A surface Mo atom (bonded to 10 Mo, and to 2 C of the adsorbate; 0.1 Å above the adsorbate-free surface's top heavy atom; one of 2 alike) beside intact adsorbed (benzene)(1,3-cyclohexadiene)ruthenium on adsorbate-free Mo(110) (adsorbed at a surface density of 0.89 × 10¹⁴ per cm²) was studied in r2SCAN on r2SCAN+rVV10 geometries (remark: partly dissociated, with a bond stretched by over 18%), where its Bader charge of Mo (ground state) equals 0.24 e, its Bader charge of Mo (with the core hole, counting its charge) equals -0.23 e and its range of the initial-state Mo 3d5/2 shifts over the like atoms (highest less lowest) equals 0.20 eV.